r²SCAN+rVV10 gives the reaction SiMe3* → SiMe2* + Me* (further dissociation; following SiMe3(NMe2) → SiMe3* + NMe2*; the grafted Si is bonded to three W of the surface) on clean tungsten (110) surface (1.13 nm² cell) a transition-state Bader charge of the reacting W atom of 0.29 e, a transition-state Bader charge of the reacting Si atom of 1.41 e and a transition-state Bader charge of the reacting C atom of -0.47 e.